{"compound": "BiCs2OF5", "space_group": "I4mm, #107", "system": "lattice fixed to that of Cs2VOF5", "method": "r2SCAN", "lowest optical phonon at the zone centre (negative if imaginary) [cm⁻¹]": 69.52, "mean electronic relative permittivity": 2.385, "long-wavelength refractive index (mean over directions)": 1.544, "birefringence (extraordinary less ordinary index)": 0.034}
{"compound": "pyroxene-type GaBiO3", "system": "+1.5% (010) biaxial strain, out-of-plane dimension fixed", "method": "r2SCAN", "mean distance to the nearest neighbour [Å]": 1.924, "shortest distance from Ga to its first shell of neighbours [Å]": 1.858, "longest distance from Ga to its first shell of neighbours [Å]": 1.874}
{"compound": "NbLuMg2O6", "space_group": "R3, #146", "method": "MVS", "theoretical band gap [eV]": 4.32}
{"compound": "AlZn2CuTe4", "space_group": "I-42m, #121", "method": "PBEsol", "volume [Å³/atom]": 27.4}